## α-cristobalite SiO2(101) surface with 4.9 single silanol groups per nm², band of the symmetric C-H stretch of CH2 bonded to two C (mixed with the C-H stretch of CH bonded to two C and Ir; the higher in wavenumber of 2 such; 2 modes per cell) at the reacting site after the step O-H* + Ir(EtCp)(cod) → O-Ir(cod)* + EtCpH (cod = 1,5-cyclooctadiene), lateral cell size 1.6 nm²
GGA-PBEsol results
remark: not checked against measurements; another conformer than in r2SCAN+rVV10; the product may have lower forms; rough, from few k-points
infrared intensity (per cell, summed over both in-plane directions): 12 km/mol